DFT results

4H-SiC in P63mc, Mn on Si's site, 4H polytype, charge -2, spin 5/2, on the hexagonal site of Si, about C3v symmetry; HSE06 hybrid DFT; total net spin on carbon atoms 0.32 electrons; total net spin on manganese atoms 4.36 electrons; total net spin on silicon atoms 0.32 electrons